When Ni2InSb in #123 is calculated with PBE (remark: doubtful), the density of states within about 0.2 eV of the Fermi level is 0.523 states/eV per atom.
When Li2AgSn in #216 is calculated with r2SCAN, the density of states within about 0.2 eV of the Fermi level is 0.258 states/eV per atom and the mean Fermi velocity is 10.37 10⁵ m/s.
When WTiP2Cl2 in #187 is calculated with rev-vdW-DF2, the density of states within about 0.2 eV of the Fermi level is 0.778 states/eV per atom.
We ran PBE on Mg7Ta in #225 (+3% [001] uniaxial strain, lateral dimensions fixed) (remark: doubtful) and found that its density of states within about 0.2 eV of the Fermi level is 0.422 states/eV per atom.
When Sr2TiNbO6 in P4/mmm is calculated with LDA, the density of states within about 0.2 eV of the Fermi level is 0.199 states/eV per atom.
When Al2NP in #156 is calculated with PBE+D4, the density of states within about 0.2 eV of the Fermi level is 0.257 states/eV per atom.
We ran PBEsol+SOC on La2Pb in #194 and found that its density of states within about 0.2 eV of the Fermi level is 1.810 states/eV per atom.
We ran PBEsol on W2RuAl5 in P4/mmm (+1.12% shear strain between [100] and [001]) and found that its density of states within about 0.2 eV of the Fermi level is 0.558 states/eV per atom and its shear stress is 1.115 GPa.
We ran TPSS on rutile vanadium dioxide in #136 (ε_[001] = -3.6%, uniaxial) and found that its density of states within about 0.2 eV of the Fermi level is 0.446 states/eV per atom, its spin polarisation near the Fermi level is 99.86 % and its largest spin moment on one atom is 0.860 μB.
When SnSi2CGe2 in #119 (biaxially strained by +0.8% in the (001) plane) is calculated with r2SCAN (remark: doubtful), the density of states within about 0.2 eV of the Fermi level is 0.195 states/eV per atom and the energy relative to the unstrained cell is 1.091 meV/atom.
We ran PBEsol on Co3Ag in #187 and found that its density of states within about 0.2 eV of the Fermi level is 0.981 states/eV per atom, its mean Fermi velocity is 2.845 10⁵ m/s, its spin polarisation near the Fermi level is -66.05 % and its largest spin moment on one atom is 1.679 μB.
We ran PBEsol on Ta3Nb2C5 in #12 (ε_biax = +2.4% in the (010) plane, all other strains zero) and found that its density of states within about 0.2 eV of the Fermi level is 0.351 states/eV per atom, its energy relative to the unstrained cell is 28.26 meV/atom and its mean in-plane stress, positive in tension is 17.19 GPa.
We ran PBEsol on TiGe in #194 and found that its density of states within about 0.2 eV of the Fermi level is 0.301 states/eV per atom.
When Co5Pd3 in #12 is calculated with PBEsol, the density of states within about 0.2 eV of the Fermi level is 1.020 states/eV per atom, the spin polarisation near the Fermi level is -73.43 % and the largest spin moment on one atom is 1.846 μB.
We ran PBEsol on titanium monofluoride in #131 (at a pressure of 10 GPa) and found that its density of states within about 0.2 eV of the Fermi level is 0.971 states/eV per atom.
When Cu3Au-type TiZn3 (in the unit cell of VZn3) is calculated with PBEsol, the density of states within about 0.2 eV of the Fermi level is 0.721 states/eV per atom, the mean Fermi velocity is 3.778 10⁵ m/s and the largest spin moment on one atom is 0.000 μB.
We ran PBE on In2GaAlSe6 in #146 (remark: doubtful) and found that its density of states within about 0.2 eV of the Fermi level is 0.013 states/eV per atom.
We ran r2SCAN on Ba2NbSnO6 in #123 (remark: doubtful) and found that its density of states within about 0.2 eV of the Fermi level is 0.115 states/eV per atom.
When Ag2InSn in #123 (biaxially strained by +1% in the (001) plane) is calculated with PBEsol, the density of states within about 0.2 eV of the Fermi level is 0.339 states/eV per atom, the mean Fermi velocity is 11.22 10⁵ m/s and the mean in-plane stress, positive in tension is 1.170 GPa.
We ran PBE on PrAuPb in #194 and found that its density of states within about 0.2 eV of the Fermi level is 2.381 states/eV per atom, its spin polarisation near the Fermi level is 76.36 % and its largest spin moment on one atom is 2.187 μB.
We ran r2SCAN on Hf2Zr3N5 in #166 (biaxially strained by +3% in the (0001) plane) and found that its density of states within about 0.2 eV of the Fermi level is 0.317 states/eV per atom.
We ran MS2 on δ′-niobium mononitride (NiAs-type before relaxation) and found that its density of states within about 0.2 eV of the Fermi level is 0.294 states/eV per atom and its mean Fermi velocity is 4.499 10⁵ m/s.
We ran optB86b-vdW on SrSn2Si2 in #164 (in the unit cell of SrAl2Si2) and found that its density of states within about 0.2 eV of the Fermi level is 0.457 states/eV per atom.
We ran PBE on Nb2V2CN3 in #44 and found that its density of states within about 0.2 eV of the Fermi level is 0.498 states/eV per atom.